Compound, Case, Theory, Remark, Shortest Mo(adsorbate)-O(surface) bond length [Å], Shortest F(adsorbate)-Al(surface) bond length [Å], Largest Mo-F bond length change upon adsorption [Å]
MoF6(ads) on bare α-phase Al2O3(0001), "coverage 0.73 per nm², intact", r2SCAN+rVV10, "partly dissociated, with a bond stretched by over 18%; at best metastable, as a reacted form is lower in r2SCAN+rVV10; a bond of the surface opens", 1.83, 1.72, 0.450